Calculated properties

RbTe (space group P-62m), at 0.5 GPa by GGA-PBEsol => atomic volume 44 Å3/atom
magnesium gallate (space group R3m) by HSE => E_form -2.3 eV/atom